Calculated properties

- near-interfacial V_O defect with one H atom added, a-ZrO2 on a-SiO2, at a depth of 0.3 Å in amorphous ZrO2 from interface 1: HSE06 hybrid DFT (remark: one site in one model; includes a wider rearrangement of the stack; its depth differs with its charge; not checked against measurements) binding energy of H relative to a free H atom (positive if bound), charge state -1 before and after binding 3.23 eV, energy gain on capture of a free H atom (positive if bound), Fermi level at the a-ZrO2 conduction band minimum 2.93 eV
- 4H-silicon carbide (P63mc), Ti–Be defect pair (Ti_Si–Be_Si), hk configuration on Si sites, total magnetic moment 1 μ_B for q = -1 and 0 μ_B for q = -2: HISS (remark: the carrier changes its orbital on the way; such barriers missed their lab check, and real ones can be far lower) classical e⁻ capture barrier (CCD curve crossing, q_initial = -1) 0.67 eV, Marcus barrier for electron capture in charge state -1 0.76 eV, Marcus barrier for hole capture in charge state -2 0.12 eV
- dissociation of adsorbed AlH(CH3)Cl into adsorbed AlH(CH3) and Cl on the Al/Ru-terminated RuAl(110) surface: harmonic transition-state theory on r²SCAN+rVV10//rev-vdW-DF2 (remark: the same calculation in rev-vdW-DF2 missed its lab check on barriers; the slab's lower magnetic state isn't used) decadic logarithm of the forward rate coefficient in s⁻¹ at 200 °C 11.7, decadic logarithm of the forward rate coefficient in s⁻¹ at 300 °C 11.9, decadic logarithm of the forward rate coefficient in s⁻¹ at 400 °C 12.0, log10 of the reverse rate constant in s⁻¹ at 300 °C, per site at unit coverages 10.1, log10 γ at 300 °C, γ = reaction probability per gas-surface collision 0.0
- AlSb (F-43m) with Cd replacing 1.56% of the Al atoms (2.7×10²⁰ cm⁻³), neutral dopants in a periodic supercell, lattice constants fixed at the undoped r2SCAN+rVV10 values, without SOC: r2SCAN meta-GGA (remark: not checked against measurements) shift of the valence band maximum on doping, referenced to the host atomic cores 0.076 eV, retained spectral weight at the valence band maximum (VBM) 88 %, Cd character at the top of the valence band 2.1 %, CBM shift upon doping, with host-core alignment 0.023 eV, CBM spectral weight 99 %, Cd share of the CB edge 0.4 %
- breaking of the silicon-oxygen (Si-O) bond of the SiGe model cluster SiH(GeH3)2-OH by OH⁻ in water, associative pathway, 3 additional explicit waters, etchant concentration 1 mol/L: r²SCAN-D4/SMD//B3LYP-D4 (remark: this method missed its lab check; the change with temperature is unreliable) per-bond log10 TST rate (rate in s⁻¹) for 1 M etchant at T = 80 °C 4.1
- β-ZrF4(100) carrying one extra ZrF4 formula unit, ligand transfer F* + TiCl4 → Cl* + TiFCl3, which hands Cl to the added Zr atom (originally bonded to 6 F; already with 2 Cl in place of as many F), periodic surface cell, 1.54 nm² in area: RPBE//r²SCAN+rVV10 (remark: r2SCAN+rVV10 missed its lab check on barriers; no saddle was found; other bonds change too) intrinsic barrier from the adsorbed state -0.80 eV, overall barrier including desorption (largest rise from any state to a later one) 1.05 eV
- monoclinic HfO2 (P21/c), vacancy of Hf next to a vacancy of O, on the O site with 3 Hf neighbours at a mean 2.08 Å, net spin 0 μB at charge 0 and 1 μB at charge -1, in a metastable form at charge 0: r2SCAN meta-GGA (remark: one charge is never the lowest (negative U)) ΔQ in the one-dimensional configuration coordinate diagram (0/-1) 7.90 amu^½ Å, peak atomic displacement for the 0/-1 charge-state pair 1.54 Å
- Rh(111)/Pca2_1-Hf0.5Zr0.5O2(111)/Rh(111) junction in short circuit, 6 cation planes thick, ordered alloy, fcc Rh strained to fit the film, abrupt single-domain model, polarization counted from cubic fluorite, with 1/2 O removed for each outermost cation at its top interface, polarized away from the top interface: HSE06 band edges on the r²SCAN+rVV10 line-up (remark: this method missed its lab check) n-type SBH (polarization away from the interface) 2.21 eV, electron SBH at the interface on the head side of the polarization vector 2.57 eV, φ_Bp at the interface where P points from the electrode into the film 3.52 eV, depth of the valence-band maximum below the electrode Fermi level (P toward the interface) 3.16 eV
- gaseous Pd(OH)(hfac), name: (hexafluoroacetylacetonato)(hydroxo)palladium: ωB97X-D3(BJ) zero point energy (ZPE) 2.228 eV
- gaseous SnCl2, name: tin dichloride: binary-encounter-Bethe (BEB) theory on G0W0 levels//ωB97X-D3(BJ) (remark: not checked against measurements) total ionization cross section at an incident electron energy of 12 eV 0.422 Å², total ionization cross section at an incident electron energy of 15 eV 2.35 Å², total ionization cross section at an incident electron energy of 20 eV 5.32 Å², total ionization cross section at an incident electron energy of 30 eV 8.86 Å², total ionization cross section at an incident electron energy of 50 eV 11.2 Å², total ionization cross section at an incident electron energy of 70 eV 11.3 Å²
- transition state of the gas-phase oxidative addition NbHCp2 + H2O → NbH2Cp2(OH), S = 0 pathway: ωB97X-D3(BJ) modulus of the imaginary frequency ω‡ 1312 cm^-1, sum of Hirshfeld atomic charges Σq over the fragment from reactant 1 0.19 e
- ZB gallium(III) arsenide, vacancy–As defect pair (V_Ga–As_Ga), total magnetization (μB): 2 for q = +1, 1 for q = 0: HISS (remark: the same atoms are lower as another defect; the spin is unsure; such values missed their lab check) vertical transition energy for radiative electron capture, initial charge state +1 1.16 eV, vertical photoionization energy for electron emission from charge state 0 1.66 eV, vertical emission energy for radiative hole capture at charge state 0 0.06 eV, E_abs for hole photoemission to the valence band from q = +1 (vertical) 0.55 eV
- Br substituted for one N atom 4.8 Å below the N-terminated ε-TaN(10-11) surface: rev-vdW-DF2 (remark: this method missed its lab check on pure metals) substitution energy of Br for N, Br from gaseous HBr minus ½ H2, N returned to gaseous NH3 minus 3/2 H2 7.56 eV
- amorphous InGaO_x (In/Ga = 1/5), O atom (neighbours Ga at 1.89 Å (which has 4 O), Ga at 1.90 Å (4 O), Ga at 2.02 Å (4 O); 1.98 Å from the defect) at an O vacancy (charge 0; the missing O was bonded to 3 Ga; nearest metals Ga at 1.5 Å, Ga at 1.7 Å, Ga at 1.9 Å, Ga at 3.6 Å and Ga at 3.6 Å), broadening = 1 eV, energy calibrated to expt. ZnO peak: LAK with a full core hole on r²SCAN geometries (remark: such values missed their lab check; a learned potential made the glass) 5th peak energy in O K-XANES (of 5 peaks) 541.7 eV
- WC (tungsten carbide) (P-6m2), structure type WC, uniaxial strain ⊥ (0001), laterally clamped: r2SCAN meta-GGA (remark: past the first instability in r2SCAN) interatomic distance of the most elongated W-C neighbor pair at 15% strain in tension 2.342 Å, interatomic distance of the most elongated W-C neighbor pair at 18% strain in tension 2.372 Å, interatomic distance of the most elongated W-C neighbor pair at 21% strain in tension 2.402 Å, interatomic distance of the most elongated W-C neighbor pair at 24% strain in tension 2.432 Å, interatomic distance of the most elongated W-C neighbor pair at 27% strain in tension 2.463 Å, interatomic distance of the most elongated W-C neighbor pair at 30% strain in tension 2.495 Å
- intermediate in the aqueous cleavage of the Si-O bond of Si(OSiH3)(CH3)2-OSiH3 (a cluster model of a low-k organosilicate) by H3PO4 with H3O⁺, 3 further explicit waters, etchant at 1 mol/L, its parts already together, associative path; at this point: adduct: B3LYP-D4/C-PCM Si(central)–O(leaving) bond length 2.078 Å
- bare Mo(110), one impact of a neutral 75 eV Ar atom, incident along the normal, on a line that passes 0.87 Å from Mo at the top and 0.84 Å from Mo 2.1 Å below the top, slab at 0 K: r²SCAN molecular dynamics (remark: one trajectory, not a mean) residual kinetic energy of the retained atoms when the run ends at 392 fs 8.76 eV, ΔPE at the last time step (392 fs) 23.24 eV, time-integrated power lost through damping to the surrounding solid at the end of the 392 fs trajectory 40.58 eV
- amorphous multicomponent oxide with In, Ga and Zn cations in a mole ratio of 3:1:1, O atom (bonded to 3 In and 1 Ga; 3.66 Å from the defect) (the lower in shift of 2 such) at an O vacancy (charge +2; the missing O was bonded to 4 In; nearest metals In at 2.2 Å, In at 2.6 Å, In at 2.7 Å, In at 3.1 Å and In at 3.6 Å): r2SCAN meta-GGA (remark: not checked against measurements; a learned potential made the glass; without the cell's charged background, about 0.2 eV higher per unit of positive charge; with the core hole its sign may differ) initial-state O 1s core-level shift (CLS) from the mean O binding energy in the defect-free film 0.14 eV, initial-state O 1s core-level binding energy shift relative to the same atom in the defect-free structure -0.11 eV
- two-step (AB) thermal ALD of Ni on single-crystal Ni(111), A = NiCl2, B = Zn(C2H5)2, doses: 10 Pa for 2 s then 100 Pa for 10 s, with 5 s purges: a mean-field microkinetic model on RPBE//rev-vdW-DF2 (worse than guessing on published processes) (remark: this model missed its lab check; growth may be false or begin too cold, as the functionals may put it too far downhill; self-limited growth, with solid C favoured) net per-cycle Ni growth at 200 °C 1.1 atoms/nm², net per-cycle Ni growth at 300 °C 1.2 atoms/nm², net per-cycle Ni growth at 400 °C 0.35 atoms/nm²
- extra oxygen atom in an interstitial position near the SiO2/SiC(11-20) boundary (4H polytype), 7.4 Å into 4H-SiC from interface 2, configuration with 1 C + 2 Si neighbours in the +2 state and 4 Si neighbours in the -2 state: HSE06 hybrid DFT (remark: one site in one model; shallow levels aren't counted; its depth differs with its charge) stable charge state at the VBM of 4H-SiC 1 e, stable charge state at the CBM of 4H-SiC -2 e
- amorphous multicomponent oxide with In, Ga and Zn cations in a mole ratio of 2:3:1, Ga atom (bonded to 4 O; to 5 O without the defect; 2.17 Å from the defect) at an O vacancy (charge +2; the missing O was bonded to 1 In and 2 Ga; nearest metals Ga at 2.2 Å, In at 2.2 Å, Ga at 2.8 Å, Zn at 3.0 Å and In at 3.1 Å): HSE06 on r²SCAN geometries (remark: such values missed their lab check; a learned potential made the glass) nuclear quadrupole coupling constant C_Q of ⁷¹Ga 24.8 MHz
- polar orthorhombic ZrO2 (space group Pca2_1) with 3.12% of the cations replaced by La and 1.56% of the anions replaced by Cl, no applied stress, one quasirandom Zr31LaO63Cl supercell, single-domain homogeneous reversal by way of the T phase (P4_2/nmc): GGA-PBEsol (remark: not checked against measurements) activation barrier for ferroelectric switching 52.3 meV per formula unit, relative energy of the reversed state (initial state = 0, dopants not redistributed) 10.5 meV per formula unit, spontaneous polarisation along c, taken as half the switched charge 52.5 μC/cm²
- NiSi (nickel monosilicide) (Pnma), isolated 0.67 nm thick (010) slab, 4 atomic planes, ordered array of 3.5 Cl adatoms per nm² on the upper surface, at 300 K, current flow in the [100] direction: PBEsol on rescaled r²SCAN geometries (remark: not checked against measurements) ballistic conductance per unit width for a Fermi level shift of -0.2 eV 3.61 G₀/nm, ballistic conductance per unit width for a Fermi level shift of -0.1 eV 3.95 G₀/nm, ballistic conductance per unit width for a Fermi level shift of +0.1 eV 4.75 G₀/nm, ballistic conductance per unit width for a Fermi level shift of +0.2 eV 5.32 G₀/nm
- amorphous GaZnO_x (Ga/Zn = 2/1), Ga atom (neighbours O at 1.86, 1.88, 1.92, 2.01, 2.12 and 2.17 Å; nearest metal Ga at 2.93 Å; 3.55 Å from the defect) at interstitial H (charge +1; as a hydroxyl; nearest metals Ga at 2.4 Å, Ga at 2.5 Å, Zn at 2.5 Å, Ga at 2.6 Å and Ga at 3.4 Å): r²SCAN ΔSCF (remark: not checked against measurements; a learned potential made the glass; includes a lasting rearrangement of the glass; without the cell's charged background, about 0.2 eV higher per unit of positive charge) Ga 2p core-level binding energy shift relative to the Ga average in the defect-free film -0.52 eV